| Formula | Symmetry | Case | Theory | Remark | Result |
|---|---|---|---|---|---|
| beta-silicon nitride | - | nitrogen–silicon divacancy, charge -1, on the N site with 3 Si at 1.73 Å and the N site with 3 Si at 1.73 to 1.74 Å, atom: N with 2 Si at 1.63 Å, 1.8 Å from the defect | r2SCAN meta-GGA | the vacancy's electrons may be shared out unevenly | Bader charge of N (ground state) -2.23 e; change in the Bader charge of N (from the perfect crystal) 0.08 e |
| elementary step *WO → *W + *O on W(110) | - | - | optB88-vdW//rev-vdW-DF2 | this method puts whole depositions too far uphill | reaction energy (each species adsorbed separately) -0.51 eV |
| transfer of W2Br8S2 from the crystal to the gas phase | - | 2 formula units per primitive cell of the P21/c molecular crystal | rev-vdW-DF2 | this method missed its lab check on differences between like compounds; this functional's sublimation energies depend on the pseudopotentials | static sublimation energy (no vibrations) 172.7 kJ/mol; sublimation enthalpy at 298 K 167.7 kJ/mol; energy to separate the crystal into unrelaxed molecules 174.7 kJ/mol; energy change of a free molecule on relaxing from its shape in the crystal -2.0 kJ/mol |
| clean (100) facet of the cubic polymorph of TaN (distorted structure) | - | surface Ta atom (bonded to 5 N, and to O of the adsorbate; 0.6 Å below the adsorbate-free surface's top heavy atom) beside reacted acetic acid (split into C2H3O (on Ta) and OH (on Ta)), adsorbate coverage of 0.65 per nm² | PBEsol ΔSCF on r²SCAN+rVV10 geometries | its lab check passed, but had no case like this; the thin slab distorts; the surface is metastable, as it has a lower form; the slab is probably too thin, so it may be 0.4 eV off; its calibration, in a metal, may not carry over; other products may be lower | core-level Ta 4f7/2 binding energy (from the Fermi level, calibrated to one measured line) 23.71 eV |
| amorphous InGaZnO4 quenched at 3 K/ps | - | O atom (bonded to 2 In and 1 Ga; 1.79 Å from the defect) at an O vacancy holding two H (charge +2; as one H on metal and a hydroxyl; the missing O was bonded to 3 In and 1 Zn; nearest metals In at 2.1 Å, In at 2.1 Å, In at 2.6 Å, Zn at 2.7 Å and Ga at 3.2 Å) | r2SCAN meta-GGA | not checked against measurements; a learned potential made the glass; without the cell's charged background, about 0.2 eV higher per unit of positive charge; with the core hole its sign may differ | initial-state O 1s binding-energy shift (relative to its element's mean in the defect-free film) 0.05 eV; initial-state O 1s binding-energy shift (relative to the same atom without the defect) 0.40 eV |
| aqueous H3PO4 etch step on SiN_x (cage cluster Si4(NH)6, Si-N bond broken at corner SiH-NH, other corners H-passivated) | - | 3 extra explicit H2O, [etchant] = 1 M, direct route, no adduct | ωB97M-V/C-PCM//B3LYP-D4 | this method missed its lab check | Gibbs energy of the reactant complex relative to the separated reactants (25 °C) 3.7 kJ/mol; Gibbs energy of the transition state relative to the separated reactants (Si-O forms, Si-N breaks and 3 H transfers, 25 °C) 20.6 kJ/mol; Gibbs energy of the product complex relative to the separated reactants (25 °C) -107.5 kJ/mol |
| zinc oxide (ZnO) | - | silicon substituting for zinc | r2SCAN meta-GGA | - | Bader charge of the Si atom (defect charge +2) 3.30 e |
| gas-phase dissociative electron attachment e⁻ + HfCl3(NHMe) → HfCl2(NHMe)⁻ + Cl | - | - | CCSD(T)//ωB97X-D3(BJ) | not checked against measurements | thermochemical threshold energy at 0 K 4.25 eV |
| gas-phase reaction AsH2Br → AsH + HBr | - | - | r²SCAN-D4//PBE0-D3(BJ) | not checked against measurements | reaction enthalpy at 298 K 185.0 kJ/mol |
| cubic In2IrLi | #225 | orientation-averaged, single crystal, diffuse surface scattering (p = 0) | PBEsol + a Boltzmann size-effect model | not checked against measurements; its bulk resistivity comes from a calculation that missed its lab check | thin-film resistivity at 295 K (5 nm thick) 17.8 μΩ cm; thin-film resistivity at 295 K (10 nm thick) 13.4 μΩ cm; thin-film resistivity at 295 K (20 nm thick) 11.0 μΩ cm; thin-film resistivity at 295 K (50 nm thick) 9.60 μΩ cm |
| Σ27 (115)[1-10] symmetric tilt grain boundary in CsCl-type IrAl | - | - | r²SCAN + Landauer transport | this method missed its lab check on pure metals' clean boundaries; may not be converged | specific resistance 10.2 fΩ m²; mean electron reflection probability 76.4 %; Landauer conductance per area 0.07497 ×10¹⁵ S/m² |
| α-quartz silica | #154 | defect pair of carbon substituting for silicon and fluorine substituting for oxygen, charge 0, spin 1/2, about C1 symmetry, nucleus: Si with 4 O at 1.61 to 1.64 Å, 2.67 Å from the atom with the most spin | DD-PBE0 on HSE06 geometries | - | net spin on the atom (in its Voronoi cell) 0.004 electrons |
| GaF3(01-12) at its fivefold site | - | reaction Ga* + 3 F* + CH3OH(g) → Ga vacancy + GaF2(OCH3)(g) + HF(g) at a top Ga atom (originally bonded to 5 F), 2.01 nm² supercell | r²SCAN+rVV10 | this method missed its lab check on which materials etch | overall reaction energy per atom removed 4.96 eV |
| the gas-phase dissociation CoOF2⁺ → CoOF⁺ + F | - | - | ωB97M-V//ωB97X-D3(BJ) | not checked against measurements; unsure, as CCSD(T) disagrees; spin-contaminated; lacks the spin-orbit correction; a ground state's spin is unsure | dissociation energy at 0 K 2.28 eV |
| reaction GaH2(NiPr2)(g) + e⁻ → GaH(NiPr2)⁺(g) + H⁻(g) + e⁻ | - | - | ωB97M-V//ωB97X-D3(BJ) | not checked against measurements | thermochemical threshold energy at 0 K 8.55 eV |
| polar orthorhombic (Pca21) Hf0.5Zr0.5O2 with Ca on 3.12% of the cation sites and compensating vacancies on 1.56% of the O sites | - | (001) film, εxx = εyy = +1%, single SQS cell (Zr16Hf15CaO63) | DFT-LDA | not checked against measurements | mean static permittivity (at fixed strain) 23.7; static permittivity normal to the film (at fixed strain) 24.6; mean optical permittivity 5.26; static permittivity along the long axis a (at fixed strain) 20.8; static permittivity along b (at fixed strain) 25.8; static permittivity along the polar axis c (at fixed strain) 24.6 |